- MoSSe [P3̄m1, #164], 2D sheet, 1L: PET-MAD-S 1.6+D3(BJ) (machine-learned potential) cleavage energy 0.44 J/m²
- CoCd₃Se₂S₂ [Amm2, #38]: PBE (remark: doubtful: the gap is so narrow that the bands may be inverted) hole mass (harmonic mean over directions) 0.317 m_e